Computed values

DFT-HSE06 predicts that an O(i) center in m-HfO2 (net spin 0 μB at charge 0 and 1 μB at charge -1) (remark: one charge is never the lowest (negative U)) has a total mass-weighted distortion ΔQ (0/-1) of 6.52 amu^½ Å and a max. atomic displacement, 0/-1 of 0.99 angstrom.
DD-r²SCAN predicts that the Ca(Ga)–Vac(N) center in wurtzite GaN (net spin 0 μB at charge +2 and 1 μB at charge +1) has a total mass-weighted distortion ΔQ (+2/+1) of 3.89 amu^½ Å and a max. atomic displacement, +2/+1 of 0.26 angstrom.
HISS predicts that Au on Si's site next to Sb on Si's site in diamond cubic Si (Fd-3m) (net spin 2 μB at charge 0 and 1 μB at charge -1) (remark: the spin is unsure) has a total mass-weighted distortion ΔQ (0/-1) of 2.66 amu^½ Å and a max. atomic displacement, 0/-1 of 0.14 angstrom.
HISS predicts that a N(i) center in β-Si3N4 (net spin 0 μB at charge -1 and 1 μB at charge -2, in a metastable form at charge -1) (remark: one charge is never the lowest (negative U)) has a total mass-weighted distortion ΔQ (-1/-2) of 3.59 amu^½ Å and a max. atomic displacement, -1/-2 of 0.52 angstrom.
DFT-r2SCAN predicts that a H(i) center in alpha-Al2O3 (net spin 1 μB at charge 0 and 0 μB at charge -1) (remark: one charge is never the lowest (negative U)) has a total mass-weighted distortion ΔQ (0/-1) of 2.52 amu^½ Å and a max. atomic displacement, 0/-1 of 0.28 angstrom.
DFT-r2SCAN gives a Ga(Si) center in alpha-quartz SiO2 (net spin 1 μB at charge 0 and 0 μB at charge -1) a total mass-weighted distortion ΔQ (0/-1) of 1.12 amu^½ Å and a max. atomic displacement, 0/-1 of 0.07 angstrom.
DFT-r2SCAN gives a Se(C) center in 4H-SiC (P63mc) (on the hexagonal site of C, net spin 0 μB at charge +2 and 1 μB at charge +1) a total mass-weighted distortion ΔQ (+2/+1) of 1.42 amu^½ Å and a max. atomic displacement, +2/+1 of 0.20 angstrom.
HISS predicts that a W(Hf) center in ordered Hf0.5Zr0.5O2 (Pc) (net spin 0 μB at charge +2 and 1 μB at charge +1) has a total mass-weighted distortion ΔQ (+2/+1) of 1.90 amu^½ Å and a max. atomic displacement, +2/+1 of 0.14 angstrom.